Calculations on Mo3Co3W2 [#5] with DFT (PBEsol) yield a volume of 13.5 Å³/atom.

With DFT (LDA), we obtain for HfGeO4 [#65] a lattice constant a of 6.455 Å, a lattice constant b of 6.576 Å and a lattice constant c of 3.023 Å.

With DFT (PBEsol), we obtain for a (110) slab of AuRbO [#139] (14.0 Å thick layer) a mean distance to the nearest neighbour of 2.278 Å, a distance between the film's outermost nuclei of 11.36 Å and a shortest distance between two atoms of 2.022 Å.

With DFT (LDA), we obtain for a sheet of SnCuS2 [#99] (thickness of 3 layers) a density of states within about 0.2 eV of the Fermi level of 0.420 states/eV per atom.

Calculations on the point defect Ga_Al in AlInS3 [#148] (1 out of 6) with HSE06@PBE (remark: doubtful) yield a theoretical widest gap near the Fermi level of 1.970 eV.

Calculations on a (010) slab of AlBN2 [#8] (6.7 Å thick layer) with DFT (PBE) yield a surface energy of 1.95 J/m2.

With DFT (PBE), we obtain for CsTaTe3 [P63/mmc] a density of states within about 0.4 eV of the Fermi level of 0.419 states/eV per atom.

Calculations on a neutral Ga vacancy in zinc-blende GaN [F-43m] (32-atom cell, N-rich) with SevenNet-0 (machine-learned potential) yield a formation energy of 6.31 eV.

With HSE06@PBE, we obtain for a (11-20) slab of SnCs2F6 [#164] (9.4 Å thick layer) an electron affinity of 2.35 eV.

With DFT (LDA), we obtain for the point defect Al_i^0 in AlNbTiC [#164] (32-atom supercell, referenced to the pure elements) a formation energy of 1.76 eV.

With PET-OMat-S (machine-learned potential), we obtain for In4AlAs5 [Cm] an elastic Debye temperature of 254.9 K.

Calculations on a (110) film of PdNbY (about 9 Å thick, with gold in place of the outermost palladium) with DFT (PBE) yield a theoretical band gap of 0.00 eV.

Calculations on the (100) surface of Sc2In2AlN5 [C2/m] (18.3 Å film) with DFT (r2SCAN) yield a work function of 5.21 eV.

With DFT (PBEsol), we obtain for the point defect In_i^0 in Al2InSb3 [#156] (36-atom supercell, referenced to the pure elements) (remark: doubtful) a formation energy of 1.56 eV.

Calculations on a (11-20) slab of L11 CoPt (4.1 Å thick layer) with DFT (PBE) yield a work function of 4.96 eV.

Calculations on a neutral P vacancy (site 6 of 6) in GaAlP2 [P3m1] (36-atom cell) with DFT (PBEsol) (remark: doubtful) yield a net spin moment of the cell of 0.250 μB and a largest spin moment on one atom of 0.029 μB.